Ta4NbGe3 (I4/mcm, No. 140), (010) surface plane, 10.1 Å thick film | SevenNet-l3i5 (machine-learned potential) | surface energy 2.0 J/m2
AgGaS2 (Pmn2_1, No. 31), (100) surface plane, 7.8 Å thick film | HSE06 | surface energy 0.2 J/m2
YCoSn (Pnma, No. 62), (100) surface plane, 3.6 Å thick film | r2SCAN+rVV10 | surface energy 1.4 J/m2
Fe5Al4Si (P4/mmm, No. 123), (101) surface plane, 5.5 Å thick film | LDA+SOC (remark: doubtful: it includes the strain energy of another functional's geometry) | surface energy 2.9 J/m2
SrAgCu (I-4m2, No. 119), (100) surface plane, 4.3 Å thick film | GGA-PBEsol | surface energy 0.8 J/m2
Sc2AsSe (R-3m, No. 166), (11-20) surface plane, 9.5 Å thick film | GGA-PBEsol | surface energy 1.2 J/m2
Y3CoTe (P21/m), (010) surface, 3.9 Å film | HSE06 (remark: doubtful: it includes the strain energy of another functional's geometry) | surface energy 1.0 J/m2
Sc2MnFeCGe2 (Cm, No. 8), (010) surface plane, 5.5 Å thick film | HSE06 (remark: doubtful: it includes the strain energy of another functional's geometry) | surface energy 1.7 J/m2
MgZn2N2 (P-3m1, No. 164), (11-20) surface plane, 5.0 Å thick film | PET-OMat-S (machine-learned potential) | surface energy 1.6 J/m2
SrTe3 (P-421m), (100) surface, 3.9 Å film | PET-OMat-S (machine-learned potential) | surface energy 0.3 J/m2
Ti2TaSb (P4/mmm, No. 123), (110) surface plane, 7.3 Å thick film | r²SCAN | surface energy 1.5 J/m2
SrNiIn4 (Cmcm, No. 63), (110) surface plane, 4.3 Å thick film | SOGGA (remark: doubtful: it includes the strain energy of another functional's geometry) | surface energy 1.0 J/m2
Ir2O2F3 (C2/c, No. 15), (110) surface plane, 8.7 Å thick film | vdW-DF3-opt2 (remark: doubtful: it includes the strain energy of another functional's geometry) | surface energy 1.7 J/m2
IrCo4Ag3 (P3m1, No. 156), (11-20) surface plane, 5.3 Å thick film | GGA-PBEsol | surface energy 1.9 J/m2
Ag2GeSSe2 (Cmc2_1, No. 36), (010) surface plane, 3.6 Å thick film | GGA-PBEsol | surface energy 0.2 J/m2
TiNbRu3Al (Amm2, No. 38), (010) surface plane, 8.6 Å thick film | vdW-DF-cx (remark: doubtful: it includes the strain energy of another functional's geometry) | surface energy 3.0 J/m2
La3Al4Ge2 (C2/m, No. 12), (010) surface plane, 8.6 Å thick film | GGA-PBEsol | surface energy 1.3 J/m2
CuHgO2 (C2/m, No. 12), (010) surface plane, 9.0 Å thick film | MACE-MPA-0 (machine-learned potential) | surface energy 1.0 J/m2
Li3AlGa2O6 (Cm, No. 8), (010) surface plane, 4.6 Å thick film | r2SCAN+D3(BJ) | surface energy 1.2 J/m2
LaSF (P-6m2, No. 187), (11-20) surface plane, 8.2 Å thick film | SevenNet-0 (machine-learned potential) | surface energy 0.7 J/m2
Cs2ThI6 (P-3m1, No. 164), (0001) surface plane, 13.7 Å thick film | GGA-PBEsol | surface energy 0.0 J/m2
ordered Ba0.5Sr0.25Ca0.25 (P4mm, No. 99), (110) surface plane, 6.8 Å thick film | WC | surface energy 0.6 J/m2
LaPt2ZnSi (P4/nmm, No. 129), (100) surface plane, 8.4 Å thick film | LDA (remark: doubtful: it includes the strain energy of another functional's geometry) | surface energy 1.3 J/m2
WRu3 (I4/mmm), (100) surface, 5.7 Å film | r2SCAN+SOC | surface energy 3.4 J/m2
LaPtAs (P-6m2, No. 187), (11-20) surface plane, 8.7 Å thick film | N12 | surface energy 1.2 J/m2
TaV2Ge6 (C222), (001) surface, 19.8 Å film | GGA-PBEsol | surface energy 1.8 J/m2
Cu7Al3 (C2/m), (100) surface, 12.8 Å film | LDA (remark: doubtful: it includes the strain energy of another functional's geometry) | surface energy 1.9 J/m2
Ca4Zn3In (I4/mmm), (100) surface, 5.2 Å film | LDA (remark: doubtful: it includes the strain energy of another functional's geometry) | surface energy 0.9 J/m2
Nb5Ge (Cmmm), (010) surface, 13.5 Å film | SevenNet-l3i5 (machine-learned potential) | surface energy 2.2 J/m2
HgSb2 (I41/amd), (110) surface, 6.2 Å film | HSE06 (remark: doubtful: it includes the strain energy of another functional's geometry) | surface energy 0.5 J/m2
MgScHfFe (P4mm, No. 99), (110) surface plane, 6.5 Å thick film | WC (remark: doubtful: it includes the strain energy of another functional's geometry) | surface energy 1.6 J/m2
Ti2SnO6 (P-31m, No. 162), (10-10) surface plane, 13.0 Å thick film | r²SCAN | surface energy 1.9 J/m2